Hf2AlTiC4 in Pmmm, +1% uniaxial strain along [100]
functional: DFT-LDA
calculated band gap E_g: 0.00 eV

S2 Se8 Sn4 W1 in P3m1, trigonal
functional: r2SCAN meta-GGA
remark: doubtful: it includes the strain energy of another functional's geometry
enthalpy of formation: -0.36 eV atom⁻¹

InFeO3 in R32, -1.5% uniaxial strain along [0001]
functional: DFT (PBE)
strain averaged over the two transverse directions: 0.395 %

WMoAl10 in P312, at 16 GPa
functional: RPBE+SOC
electronic DOS in a window of about ±0.4 eV centered on the Fermi energy: 0.178 states/eV per atom

Ge1 Pb1 Se2 in P4mm, tetragonal
functional: rVV10
remark: doubtful: the gap is so narrow that the bands may be crossed or inverted
calculated E_g^dir: 0.626 eV

Al2 Bi1 La1 O6 in P4/mmm, tetragonal
functional: SevenNet-l3i5 (machine-learned potential)
average volume per atom: 11.0 Å³/atom

CdSc2SnO6 in P-6m2, at 9 GPa
functional: r2SCAN+D3(BJ)-ATM
calculated band gap E_g: 0.00 eV

Fe1 Hf1 Se1 in F-43m, cubic, uniaxial [111] strain of +2.4%, laterally clamped
functional: DFT (PBE)
N(E_F): 0.186 states/eV per atom
average Fermi velocity: 2.161 10⁵ m/s
E_strained − E_unstrained: 6.641 meV/atom
uniaxial stress (tension positive): 4.891 GPa

C5 Nb1 W4 in I4/mmm, tetragonal
functional: PET-OMat-S (machine-learned potential)
bulk modulus: 349 GPa

Al1 As3 Ga2 in I-4m2, tetragonal
functional: DFT (PBEsol)
calculated band gap E_g: 0.83 eV

N2 Nb1 V1 in P3m1, trigonal
functional: PET-OMat-S (machine-learned potential)
average volume per atom: 12.2 Å³/atom

CuPt-type InGaAs2
functional: MACE-MPA-0 (machine-learned potential)
average volume per atom: 26.8 Å³/atom

C1 Ge3 Ru4 in R3, rhombohedral, uniaxially strained by +1% along [0001]
functional: PET-OMat-S (machine-learned potential)
lowest ω_opt(Γ) (< 0 if imaginary): 117.2 cm^-1

Hf1 N3 Nb1 Zr1 in Imm2, orthorhombic
functional: PW91
calculated band gap E_g: 0.00 eV

VS in Cmcm, on the lattice of VSe
functional: PBE+D3(BJ)-ATM
calculated band gap E_g: 0.58 eV

HfTa2C3 in Cmcm
functional: PET-MAD-S 1.6 (machine-learned potential)
bulk modulus: 245 GPa

hcp Cd in P63/mmc, hexagonal, -4.5% equibiaxial strain in (10-10), other strain components zero
functional: DFT (PBEsol)
electronic DOS in a window of about ±0.2 eV centered on the Fermi energy: 0.231 states/eV per atom
average in-plane stress (tensile positive): -8.585 GPa

RbBaNiO3 in Cmce
functional: PBE+U
largest atomic spin magnetic moment: 1.970 Bohr magnetons

F7 Mn1 Na1 Zr1 in Cmcm, orthorhombic
functional: PBE+U
largest atomic spin magnetic moment: 4.690 Bohr magnetons

Al5 As4 P1 in Cm, monoclinic, fixed Ga5PAs4 cell
functional: r2SCAN meta-GGA
remark: doubtful
conduction-band effective mass: 0.32 m0

Sr2ZrNbO6 in P4/m
functional: MACE-MPA-0 (machine-learned potential)
enthalpy of formation: -3.13 eV atom⁻¹

S5 Se1 Sn3 in P3m1, trigonal, uniaxially strained by +1% along [11-20]
functional: PBE+D3(BJ)
average volume per atom: 23.1 Å³/atom

S4 Sn1 V1 in P2/m, monoclinic, under biaxial strain of +1.5% in the (100) plane
functional: DFT-LDA
electronic DOS in a window of about ±0.2 eV centered on the Fermi energy: 0.485 states/eV per atom
DOS spin polarization near E_F: 47.42 %
largest atomic spin magnetic moment: 0.870 Bohr magnetons

wurtzite AlN in P63mc, -0.75% uniaxial strain along [11-20]
functional: DFT (PBE)
E_strained − E_unstrained: 0.624 meV/atom
uniaxial stress (tension positive): -2.437 GPa